[transition-state theory with Eckart tunneling on r²SCAN-D4//ωB97X-D3(BJ)] reaction of SiH2I2 with (CH3)2NNH2 to form SiHI2NHN(CH3)2 and H2 in the gas phase (remark: the same calculation in ωB97M-V missed its lab check on rates): log10(k∞/cm³ molecule⁻¹ s⁻¹) at 100 °C = -32.0, log10(k∞/cm³ molecule⁻¹ s⁻¹) at 200 °C = -28.8, log10(k∞/cm³ molecule⁻¹ s⁻¹) at 300 °C = -26.5, log10(k∞/cm³ molecule⁻¹ s⁻¹) at 400 °C = -24.9